[HSE06 ΔSCF on r²SCAN+rVV10 geometries] clean amorphous InGaZnO4 surface, Cl atom (bonded to Ti, and to Ga of the surface) of intact adsorbed TiCl4, areal coverage of 0.86 per square nanometer (remark: its lab check passed, but had no case like this; one small patch, and a learned potential made the glass): chlorine 2p3/2 ionisation energy referred to the adsorbate-free surface's vacuum level after calibration against a single measured line = 204.82 eV
[RPBE ΔSCF on r²SCAN+rVV10 geometries] Ru(0001) with a quarter monolayer of atomic oxygen adsorbed at hcp hollows in a (2×2) arrangement, Cl atom (bonded to 2 Ru of the surface) of reacted MoO2Cl2 (split into ClMoO2 (on O and Ru) and Cl (on Ru)), areal coverage of 0.99 per square nanometer (remark: its lab check passed, but had no case like this; other products may be lower): chlorine 2p3/2 electron binding energy below the Fermi level after calibration against a single experimental peak = 198.33 eV
[RPBE ΔSCF on r²SCAN+rVV10 geometries] pristine TiN(100), Cl atom (bonded to Ti of the surface; one of 2 alike) of the adsorbed product of the step HfCl3* → HfCl2* + Cl* (earlier: HfCl4 dissociates at its bond to Cl), areal coverage of 0.86 per square nanometer (remark: its lab check passed, but had no case like this; the product may have lower forms): chlorine 2p3/2 electron binding energy below the Fermi level after calibration against a single experimental peak = 197.93 eV
[PBEsol ΔSCF on r²SCAN+rVV10 geometries] bare RuAl(110), Cl atom (bonded to P, and to Ru of the surface) of intact adsorbed PCl3, coverage 1.00 per nm² (remark: its lab check passed, but had no case like this; at best metastable, as a reacted form is lower): chlorine 2p3/2 electron binding energy below the Fermi level after calibration against a single experimental peak = 198.87 eV
[PBEsol ΔSCF on r²SCAN+rVV10 geometries] pristine (-111) facet of m-HfO2, Cl atom (bonded to Zr) of intact adsorbed ZrCl4, areal coverage of 0.76 per square nanometer (remark: its lab check passed, but had no case like this; partly dissociated, with a bond stretched by over 18%): chlorine 2p3/2 ionisation energy referred to the adsorbate-free surface's vacuum level after calibration against a single measured line = 203.82 eV
[PBEsol ΔSCF on r²SCAN+rVV10 geometries] bare C54-TiSi2(001), Cl atom (bonded to Ti of the surface; one of 3 alike) of reacted Si2Cl6 (split into Cl2Si2 (on Si and Ti), 3 × Cl (on Ti) and Cl (on Si and Ti)), coverage 0.64 per nm² (remark: its lab check passed, but had no case like this; the thin slab distorts; the surface is metastable, as it has a lower form; other products may be lower): chlorine 2p3/2 electron binding energy below the Fermi level after calibration against a single experimental peak = 197.88 eV
[r²SCAN ΔSCF on r²SCAN+rVV10 geometries] Mo(110) with half a monolayer of O adsorbed at three-fold hollows in a (2×1) pattern, Cl atom (in Cl3MoO; bonded to Mo) of reacted MoOCl4 (split into Cl3MoO (on Mo and O) and Cl (on Mo)), areal coverage of 0.89 per square nanometer (remark: its lab check passed, but had no case like this; other products may be lower): chlorine 2p3/2 electron binding energy below the Fermi level after calibration against a single experimental peak = 197.24 eV
[RPBE ΔSCF on r²SCAN+rVV10 geometries] clean (111) surface of iridium, Cl atom (in Cl5W; bonded to W, and to Ir of the surface; one of 4 alike) of reacted WCl6 (split into Cl5W (on Ir) and Cl (on Ir)), areal coverage of 0.98 per square nanometer (remark: its lab check passed, but had no case like this; other products may be lower): chlorine 2p3/2 electron binding energy below the Fermi level after calibration against a single experimental peak = 198.32 eV
[r²SCAN ΔSCF on r²SCAN+rVV10 geometries] pristine (-111) facet of m-ZrO2, Cl atom (bonded to Hf) of intact adsorbed HfCl4, areal coverage of 0.75 per square nanometer (remark: its lab check passed, but had no case like this; partly dissociated, with a bond stretched by over 18%): chlorine 2p3/2 ionisation energy referred to the adsorbate-free surface's vacuum level after calibration against a single measured line = 203.60 eV
[HSE06 ΔSCF on r²SCAN+rVV10 geometries] OH-terminated Si(111) (one OH per surface Si atom), Cl atom (in Cl3Hf; bonded to Hf; one of 3 alike) of the adsorbed product of the step O-H* + HfCl4 → O-HfCl3* + HCl, areal coverage of 0.87 per square nanometer (remark: its lab check passed, but had no case like this; an idealized termination; the product may have lower forms): chlorine 2p3/2 ionisation energy referred to the adsorbate-free surface's vacuum level after calibration against a single measured line = 203.01 eV
[r²SCAN ΔSCF on r²SCAN+rVV10 geometries] gaseous phosphorus trichloride (PCl3), Cl atom (bonded to P; one of 3 alike), molecule in vacuo: Cl 2p3/2 XPS binding energy on the vacuum scale with single-line experimental calibration = 206.39 eV, ΔBE(Cl 2p3/2) vs. Cl bonded to H in HCl(g) = -1.00 eV, initial-state contribution to the Cl 2p3/2 core-level shift relative to Cl bonded to H in gas-phase HCl = 0.46 eV, screening contribution to the Cl 2p3/2 binding energy shift with respect to Cl bound to H in gaseous HCl = -1.46 eV
[RPBE ΔSCF on r²SCAN+rVV10 geometries] clean (010) face of orthorhombic NiSi (Pnma, shortest axis b), Cl atom (bonded to Si of the surface) of reacted PCl3 (split into Cl2P (on Ni and Si) and Cl (on Si)), areal coverage of 0.89 per square nanometer (remark: its lab check passed, but had no case like this; the thin slab distorts; the surface is metastable, as it has a lower form; other products may be lower): chlorine 2p3/2 electron binding energy below the Fermi level after calibration against a single experimental peak = 198.65 eV
[HSE06 ΔSCF on r²SCAN+rVV10 geometries] α-cristobalite SiO2(101) with 4.9 single silanols per nm², Cl atom (in Cl3HOTa; bonded to Ta; Cl-Ta 2.38 Å; one of 2 alike) of the adsorbed product of the step O-TaCl4* + H2O → O-TaCl3(OH)* + HCl (earlier: TaCl5 binds at O-H and loses Cl as HCl), coverage 0.61 per nm² (remark: its lab check passed, but had no case like this; the product may have lower forms): chlorine 2p3/2 ionisation energy referred to the adsorbate-free surface's vacuum level after calibration against a single measured line = 204.81 eV
[r²SCAN ΔSCF on r²SCAN+rVV10 geometries] clean (111) surface of copper, Cl atom (bonded to 3 Cu of the surface; one of 2 alike) of reacted SOCl2 (split into OS (on Cu) and 2 × Cl (on Cu)), areal coverage of 1.14 per square nanometer (remark: other products may be lower): chlorine 2p3/2 electron binding energy below the Fermi level after calibration against a single experimental peak = 198.25 eV
[PBEsol ΔSCF on r²SCAN+rVV10 geometries] bare (10-10) facet of hexagonal wurtzite ZnO, Cl atom (in ClMoO2; bonded to Mo, and to Zn of the surface) of the adsorbed product of the step MoO2Cl2 → MoO2Cl* + Cl*, areal coverage of 0.75 per square nanometer (remark: its lab check passed, but had no case like this; the product may have lower forms): chlorine 2p3/2 ionisation energy referred to the adsorbate-free surface's vacuum level after calibration against a single measured line = 204.30 eV
[PBEsol ΔSCF on r²SCAN+rVV10 geometries] clean α-Al2O3(0001) slab, Cl atom (bonded to Si; one of 4 alike) of intact adsorbed Si2Cl6, areal coverage of 0.73 per square nanometer (remark: its lab check passed, but had no case like this; at best metastable, as a reacted form is lower): chlorine 2p3/2 ionisation energy referred to the adsorbate-free surface's vacuum level after calibration against a single measured line = 206.16 eV